Computed values

Q: What does r2SCAN meta-GGA give for the (100) surface plane of monoclinic CaAlSiN₃ (calcium aluminum silicon nitride) (space group Cc, no. 9) (remark: may be polar)?
A: The surface energy is 2.06 J/m².

Task: estimate the r2SCAN meta-GGA result for the (111) surface plane of orthorhombic CrNbO₄ (chromium orthoniobate) (space group Pbcn, no. 60).
Answer: surface energy 1.29 J/m²

Q: What does r2SCAN meta-GGA give for hexagonal Ti₅Si₃C(11-21) (space group P6₃/mcm, no. 193)?
A: The surface energy is 2.41 J/m².

Q: What does r2SCAN+rVV10 give for triclinic TlAgMg₃Te₅(130) (space group P1, no. 1)?
A: The surface energy is 0.42 J/m².